K5H4F (R-3m), +3.6% shear deformation between [0001] and [11-20] by r²SCAN (remark: without LO-TO splitting) → maximum zone-center phonon frequency (no LO-TO splitting) 815 cm^-1
ordered In0.5Ga0.5N (P3m1), uniaxial ε_[0001] = -3%, ε⊥ = 0 by GFN1-xTB (tight binding) (remark: without LO-TO splitting) → maximum zone-center phonon frequency (no LO-TO splitting) 494 cm^-1
HfSeH2 (R3m) by LDA (remark: without LO-TO splitting) → maximum zone-center phonon frequency (no LO-TO splitting) 1429 cm^-1
AgBiTe2 (R-3m) by PET-OMAD-S (machine-learned potential) (remark: without LO-TO splitting) → maximum zone-center phonon frequency (no LO-TO splitting) 117 cm^-1
C54 TiSi2 (Fddd), (001) plane strained biaxially by -2.4% by MACE-MPA-0 (machine-learned potential) (remark: without LO-TO splitting) → maximum zone-center phonon frequency (no LO-TO splitting) 412 cm^-1
ordered InP0.2Sb0.8 (R3m), (0001) plane strained biaxially by +3% by r²SCAN (remark: without LO-TO splitting) → maximum zone-center phonon frequency (no LO-TO splitting) 291 cm^-1
PbGe9Si2 (P3m1) by PET-MAD-S 1.6 (machine-learned potential) (remark: without LO-TO splitting) → maximum zone-center phonon frequency (no LO-TO splitting) 375 cm^-1
ordered W0.5Mo0.5O3 (R3m), uniaxial strain ε = -1% along [0001] by GGA-PBEsol (remark: without LO-TO splitting) → maximum zone-center phonon frequency (no LO-TO splitting) 1044 cm^-1
IrAl5 (Pmmm), +2.4% biaxial strain in the (010) plane, other dimensions held by r²SCAN (remark: without LO-TO splitting) → maximum zone-center phonon frequency (no LO-TO splitting) 390 cm^-1
LaTiPt2Zn (I-4m2), +2.25% biaxial strain in the (100) plane by GGA-PBEsol (remark: without LO-TO splitting) → maximum zone-center phonon frequency (no LO-TO splitting) 231 cm^-1
BaKAuF6 (C2), lattice parameters set to BaAgAuF6 values by HSE03 (remark: doubtful: this method may have relaxed the cell to another structure than the given one; without LO-TO splitting) → maximum zone-center phonon frequency (no LO-TO splitting) 645 cm^-1
LuSbCl6 (C2) by r2SCAN+D3(BJ) (remark: without LO-TO splitting) → maximum zone-center phonon frequency (no LO-TO splitting) 265 cm^-1